Calculated properties

RPBE run on rhombohedral Ir2Y4Cl [R-3m], (0001) slab finished: N adsorption energy (RPBE) = -1.00 eV
RPBE run on hexagonal Ba3N [P63/mcm], (10-10) slab finished: N adsorption energy (RPBE) = -0.44 eV
RPBE run on monoclinic Sc4SiTe3 [P2/c], (10-1) slab finished: N adsorption energy (RPBE) = -0.93 eV
RPBE run on rock-salt ZrN [Fm-3m], (100) slab finished: N adsorption energy (RPBE) = 0.84 eV
RPBE run on rhombohedral Hf3MgN4 [R-3m], (01-18) slab finished: N adsorption energy (RPBE) = 0.74 eV
RPBE run on orthorhombic CuIr2La3 [Pnma] finished: N adsorption energy (RPBE) = -1.06 eV
RPBE run on inverse Heusler Fe2CoSi [F-43m], (110) surface finished: N adsorption energy (RPBE) = -0.57 eV
RPBE run on cubic GaSm3C [Pm-3m], (100) slab finished: N adsorption energy (RPBE) = -1.42 eV
RPBE run on orthorhombic Hg5Gd3 [Cmcm], (111) slab finished: N adsorption energy (RPBE) = -1.87 eV
RPBE run on orthorhombic Sc3AsS2 [Immm] finished: N adsorption energy (RPBE) = 0.69 eV
RPBE run on tetragonal Nb4TiC4 [I4/m], (001) slab finished: N adsorption energy (RPBE) = -2.08 eV
RPBE run on orthorhombic Cu4LaSi2 [Cmmm], (041) slab finished: N adsorption energy (RPBE) = -0.55 eV
RPBE run on trigonal Y3P2Te [P-3m1], (10-12) slab finished: N adsorption energy (RPBE) = 0.11 eV
RPBE run on orthorhombic AlFeMn2 [Imm2], (112) slab finished: N adsorption energy (RPBE) = -0.97 eV
RPBE run on CeRu2OsB2 [Cmmm] finished: N adsorption energy (RPBE) = -1.13 eV
RPBE run on tetragonal Pb3Hg [P4/mmm] (remark: relaxed again to a volume 8% larger than its try's) finished: N adsorption energy (RPBE) = 2.26 eV
RPBE run on monoclinic Mo7Nb3 [C2/m] finished: N adsorption energy (RPBE) = -1.69 eV
RPBE run on monoclinic Ni3CoSi4 [Pm], (011) slab finished: N adsorption energy (RPBE) = 0.30 eV
RPBE run on ZrNi2Si2 [I4/mmm], (103) surface finished: N adsorption energy (RPBE) = -0.82 eV
RPBE run on orthorhombic In3Au3Ba [Pmmn], (121) slab finished: N adsorption energy (RPBE) = 1.46 eV
RPBE run on cubic BeIr [Pm-3m] (remark: −0.27 eV on another face) finished: N adsorption energy (RPBE) = -0.04 eV
RPBE run on tetragonal Nb3B2 [P4/mbm], (201) slab finished: N adsorption energy (RPBE) = -1.46 eV
RPBE run on rhombohedral GaNi3Sc4 [R-3m] finished: N adsorption energy (RPBE) = -1.65 eV
RPBE run on tetragonal Zr2PbO2 [I4/mmm], (001) slab, slab: large finished: N adsorption energy (RPBE) = -1.05 eV